Computed values

Tl2PdCl3Br [Amm2], +1.6% uniaxial strain along [001], other dimensions held / r²SCAN / calculated min. direct gap: 1.633 eV